Calculated properties

rhodium monosilicide (space group Pnma) was studied in r2SCAN, where its upshift of the highest-wavenumber Raman line at 1% compressive linear strain equals 22.1 cm-1.
Within r2SCAN, ZnTa5Ge2 (space group I4/mcm) is found to have a formation energy of -0.30 eV atom⁻¹.
Within Boltzmann equation in r2SCAN+U, Fe2O(PO4) (space group C2/c) is found to have a wave-like tunneling fraction of the lattice thermal conductivity at 300 K from the Boltzmann transport equation with r2SCAN+U of 15.75 % and a mean fractional phonon linewidth ⟨Γ/ω⟩ at T = 300 K from r²SCAN+U of 3.0 %.
Within r2SCAN+rVV10, Ga2GeTe4 (space group I4) is found to have a bulk modulus of 26 GPa.